Simulation summary

crystal & symmetry & theory & remark & frequency of the q = 0 transverse optical mode [1/cm] & measured \\
\hline
indium antimonide (InSb) & - & RPBE & - & 158 & zone-centre TO phonon 22.3 meV (zincblende) \\
zero-dimensional perovskite Cs4PbBr6 & R-3c & BLYP & the highest polar mode's & 89.8 & - \\
ilmenite-type manganese titanate & - & BLYP & the highest polar mode's & 615 & - \\
indium arsenide (InAs) & - & rev-vdW-DF2 & - & 203 & zone-centre TO phonon 217 cm⁻¹ (bulk) \\
O3-LCO & - & r2SCAN0 & the highest polar mode's & 656 & - \\
zircon-type holmium phosphate & - & r2SCAN & the highest polar mode's & 1061 & - \\
perovskite potassium magnesium fluoride & - & SCAN & the highest polar mode's & 498 & - \\
anatase titanium dioxide & No. 141 & r2SCAN+rVV10 & the highest polar mode's & 435 & - \\
rock-salt TiN & Fm-3m & r2SCAN, harmonic & - & 522 & - \\
aluminum antimonide (AlSb) & - & AM05 & - & 310 & zone-centre TO phonon 319 cm⁻¹ (300 K) \\
zinc-blende GaP & F-43m & vdW-DF2 & - & 320 & zone-centre TO phonon 11 THz (given as lowest phonon mode) \\
TlCl & Pm-3m & vdW-DF3-opt2 & - & 58.7 & zone-centre TO phonon 63 cm⁻¹ (infrared reflectivity oscillator fit) \\
kyawthuite (BiSbO4) & C2/c & revPBE+D3 & the highest polar mode's & 665 & - \\
fluorite cadmium fluoride & No. 225 & HSE06+D3 & - & 217 & zone-centre TO phonon 202 cm⁻¹ (fluorite, infrared-active F1u mode) \\
spinel zinc cobaltite & - & HSEsol & the highest polar mode's & 709 & - \\
3C-aluminum nitride & - & vdW-DF2 & - & 621 & zone-centre TO phonon 655 cm⁻¹ (zincblende) \\
zinc selenide (ZnSe) & - & PET-OMat, harmonic, on a structure that the potential relaxed and DFT didn't & - & 195 & zone-centre TO phonon 209 cm⁻¹ (zincblende, bulk sample) \\
inverse spinel nickel ferrite & No. 74 & r2SCAN+D4 & the highest polar mode's & 656 & - \\
rock-salt barium oxide & - & r2SCAN+D3 & - & 110 & zone-centre TO phonon 146 cm⁻¹ \\
1T-zirconium disulfide & - & HSE06 & the highest polar mode's & 341 & - \\
zircon-type yttrium orthovanadate & - & r2SCAN+D3 & the highest polar mode's & 828 & - \\
zinc-blende boron phosphide & No. 216 & BLYP & - & 775 & zone-centre TO phonon 797 cm⁻¹ \\
quicklime (CaO) & - & RPBE & - & 235 & zone-centre TO phonon 295 cm⁻¹ \\
CuCrO2 & R-3m & PBEsol+U, on the crystal relaxed again in that & the highest polar mode's & 698 & - \\